Simulation summary

TaAu5 [C2/m], (100) surface, 11.9 Å film / r²SCAN+SOC / density of states within about 0.2 eV of the Fermi level 0.398 states/eV per atom
Ni4SnSiO8 [F-43m] / DFT (r2SCAN) / volume 10.2 Å³ per atom
cubic CoGaHfRh [F$\bar{4}$3m], (110) surface, d$_{slab}$ = 8.6 Å / DFT (PBEsol) / work function 4.31 eV
tetragonal Ag$_{8}$Rh [I4/mmm] / DFT (r2SCAN) / density 10.57 g/cm³ / mean distance to the nearest neighbour 2.836 Å / lattice constant a 8.602 Å / lattice constant c 4.101 Å / mean distance from Ag to its 12 nearest neighbours 2.881 Å
InSb-IV [Cmcm], Hf substituting for In (site 1 of 2), 1 in 12 / OFR2 (remark: doubtful: it includes the strain energy of another functional's geometry) / substitution energy -0.02 eV
tetragonal Br$_{2}$ORb$_{4}$ [I4/mmm], (001) surface, d$_{slab}$ = 8.5 Å / hybrid DFT (HSE06) / ionization potential 3.23 eV
tetragonal Co$_{8}$In [I4/mmm] / hybrid DFT (HSE06) / density of states within about 0.2 eV of the Fermi level 0.451 states/eV per atom / spin polarisation near the Fermi level -50.68 % / largest spin moment on one atom 1.899 μB
cubic InNNi$_{3}$ [Pm$\bar{3}$m], Cd$_{\mathrm{In}}$ defect, 1/8 substitution / HSE12 / density of states within about 0.4 eV of the Fermi level 0.207 states/eV per atom
monoclinic BiPPd$_{4}$ [Cm] / HISS / volume 16.8 Å³ per atom
orthorhombic Ga$_{5}$Ir$_{6}$Ni [Immm], (001) surface, d$_{slab}$ = 6.4 Å / hybrid DFT (HSE06) / calculated band gap 0.00 eV
orthorhombic BaMgO$_{7}$Te$_{2}$ [Ama2], Na$_{\mathrm{Ba}}$ defect, 1/4 substitution / hybrid DFT (HSE06) / calculated widest gap near the Fermi level 3.194 eV / calculated gap between filled and empty levels 0.368 eV / net spin moment of the cell 1 μB / largest spin moment on one atom 0.325 μB
Sc3Co2Si4 [C2/m], (010) surface, 7.8 Å film / DFT (PBEsol) / density of states within about 0.2 eV of the Fermi level 0.899 states/eV per atom
triclinic C$_{6}$Lu$_{5}$Sc$_{3}$ [P1] / DFT (PBEsol) / hole mass (harmonic mean over directions) 0.123 m_e / shear modulus (Hill average) 55.21 GPa / Young's modulus (Hill average) 141.7 GPa / highest zone-centre vibration of the computed cell 575.5 cm⁻¹ / energy of mixing from Sc4C3 and Lu4C3 in the I-43d structure 11.34 meV/atom / Poisson's ratio (Hill average) 0.284
orthorhombic ordered TaSi$_{0.5}$Ge$_{0.5}$ [Pmm2] / DFT (PBEsol) / density of states within about 0.4 eV of the Fermi level 0.383 states/eV per atom
tetragonal Ag$_{2}$MgS$_{4}$Ti [I$\bar{4}$] / PET-OMat-S+D3(BJ) (machine-learned potential) / elastic constant C44 7.51 GPa / Poisson's ratio (Hill average) 0.437 / longitudinal speed of sound in a polycrystal 4.364 km/s / transverse speed of sound in a polycrystal 1.457 km/s / elastic Debye temperature 175.8 K
trigonal LaO$_{6}$SbSn [P$\bar{3}$1m] / DFT (PBEsol) / hole mass (harmonic mean over directions) 2.356 m_e
cubic Sb$_{5}$Se$_{8}$ [F$\bar{4}$3m], (001) surface, d$_{slab}$ = 17.5 Å / rev-vdW-DF2 (remark: doubtful: it includes the strain energy of another functional's geometry) / surface energy 0.22 J/m²
HgSnBi2 [R-3m] / rev-vdW-DF2 (remark: without LO-TO splitting) / highest zone-center phonon frequency 94 cm⁻¹
monoclinic FSeTl$_{3}$ [P2$_{1}$/m] / DFT (r2SCAN) / volume 29.0 Å³ per atom
tetragonal O$_{6}$Ti$_{2}$V [P4$_{2}$/mnm] / DFT-LDA / calculated widest gap near the Fermi level 1.086 eV / calculated gap between filled and empty levels 0.000 eV
Zn4SbPN6 [Cm] / MS-B86bl / calculated band gap 1.18 eV
NiRuSi, (001) film, approximately 10 Å thick, indexed in the ordered unit cell, with Co on the outermost Ni sites / DFT (PBEsol) / density of states within about 0.2 eV of the Fermi level 0.909 states/eV per atom / spin polarisation near the Fermi level -23.94 % / largest spin moment on one atom 1.469 μB
tetragonal RhSn$_{2}$ [I4/mcm], Li$_{\mathrm{Sn}}$ defect, 1/16 substitution / DFT (PBEsol) (remark: doubtful) / substitution energy 0.07 eV
tetragonal CoGa$_{4}$Rh$_{3}$ [P4/mmm], V$_{\mathrm{Rh}}^{0}$ defect (14-fold site), 32-atom host supercell, chemical potentials taken from the elemental phases / MACE-MPA-0 (machine-learned potential) / formation energy 1.25 eV